Computed values

compound; symmetry; system; method; strain energy [meV atom⁻¹]; average in-plane normal stress (+ tensile, − compressive) [GPa]
MgLa2SiO6; No. 87; biaxial ε∥ = -2.4%, (001) plane; GGA-PBEsol; 15.03; -9.585